r2SCAN+rVV10 run on a shorted capacitor of polar (Pca21) Hf0.5Zr0.5O2 (001) between Ti(0001) electrodes, 8 cation planes thick, ordered alloy, hcp Ti strained to fit the film, abrupt single-domain model, polarization counted from cubic fluorite, polarized from bottom to top, with one O moved from the film's outermost layer into the electrode at the bottom interface, one per 79 Å², neutral cell (remark: this method missed its lab check; the film became distorted at an interface) finished: energy to transfer that O atom into the electrode = 0.20 eV